Calculated properties

rev-vdW-DF2 run on H-covered Si(110), band of the Si-H stretch of SiH bonded to three Si (2 modes per cell) at the reacting site before the step H* + H* → H2(g) (at two bonded surface atoms (Si-H and Si-H)), 1.3 nm² cell finished: harmonic wavenumber (intensity-weighted mean) = 2070 cm-1
DFT-PBEsol run on amorphous SiO₂ surface model (OH coverage = 4.1 nm⁻²), band of the rock of CH3 bonded to N (the 3rd highest in wavenumber of 4 such; one mode per cell) at the reacting site before the step O-H* + O-SiMe2(NMe2)* → (O)2SiMe2* + HNMe2 (earlier: SiMe2(NMe2)2 binds at O-H and loses NMe2 as HNMe2), slab model with a cell area of 1.5 nm² (remark: such values missed their lab check in r2SCAN+rVV10; one small patch, and a learned potential made the glass) finished: harmonic wavenumber = 1069 cm-1